| compound | symmetry | theory | result |
|---|---|---|---|
| CdCl4Cu | C2/c | hybrid DFT (HSE06) | largest unsigned sphere-projected magnetic moment among copper sites 0.66 μ_B |
| As4MgNi6 | P-6m2 | DFT (r2SCAN) | ε″ (interband, 0.5 eV) 99; ε″ (interband, 0.75 eV) 59; ε″ (interband, 1 eV) 40; ε″ (interband, 1.25 eV) 21; ε″ (interband, 1.5 eV) 19; ε″ (interband, 2 eV) 14 |
| CsHgTe | Immm | r2SCAN+rVV10 | first-neighbor distance r(Hg–Hg) 2.73 Å; distance between the nearest mercury and tellurium atoms 2.85 Å; distance between the nearest cesium and mercury atoms 3.85 Å |
| Cl4GdRb | P-1 | r2SCAN+rVV10 shifted to the HSE06 gap | direct-transition absorption onset at α = 1 × 10⁴ cm⁻¹ 5.92 eV; theoretical onset energy in excess of the band gap Eg 0.06 eV; direct-transition absorption onset at α = 10 × 10⁴ cm⁻¹ 7.25 eV; direct absorption coefficient at 589 nm 0.00 per μm; η_max of an ideal 0.5 μm thick solar cell (direct transitions only) 0.0 % |
| KSbBr6 | P42/m | r2SCAN+rVV10 shifted to the HSE06 gap | static refractive index n(0) 1.99; ε_inf 3.96; refractive index at 589 nm 2.23; zero-frequency electronic birefringence Δn(0) 0.026; birefringence Δn at 589 nm 0.048; direct-transition absorption onset at α = 1 × 10⁴ cm⁻¹ 2.31 eV |
| Cl6PaRbTl | P-31c | r2SCAN+rVV10 | distance between the nearest protactinium and chlorine atoms 2.65 Å; distance between the nearest thallium and chlorine atoms 3.18 Å; distance between the nearest rubidium and chlorine atoms 3.28 Å |
| CoF4Fe | P21/c | r2SCAN+U | mean Co Bader volume 9.3 Å3; mean Fe Bader volume 9.8 Å3; mean F Bader volume 13.1 Å3 |
| Cs2VBr4 | I4/mmm | r2SCAN+U+rVV10 | electron DOS mass mde 3.2 m0; 300 K effective density of conduction-band states NC 1.4e+20 cm⁻³; spacing of the two lowest conduction bands in the spin channel of the CBM 0.19 eV; hole effective mass mh* 9.7 m0; effective hole mass for density of states calculations 9.9 m0; Nv at room temperature 7.8e+20 cm⁻³ |